crystal  symmetry  functional  ΔE$_{mix}$ vs. P63mc SiC and P63mc SiGe [meV per atom]
CGe$_2$Si$_3$  Cmc2$_1$  vdW-DF3-opt1  145.0